| Compound | Symmetry | Case | Theory | Remark | Result |
|---|---|---|---|---|---|
| HfAl | Cmcm | 0.2 at.% excess Hf | PBEsol + dilute-defect thermodynamics | the same calculation in r2SCAN missed its lab check on diffusion in compounds; a lower path may exist | Q_eff ∥ a (300 °C, Al antisite-vacancy pair, formation + migration) 7.31 eV; Q_eff for a-axis diffusion via divacancies at 300 °C, E_f + E_m 5.26 eV |
| Ru2Al3 | I4/mmm | 0.2 at.% excess Al | r2SCAN + dilute-defect thermodynamics | this method missed its lab check on diffusion in compounds; uses lower magnetic states in which it wasn't relaxed | effective activation energy for diffusion along c via the Al antisite-vacancy pair at 300 °C (formation + migration) 3.93 eV |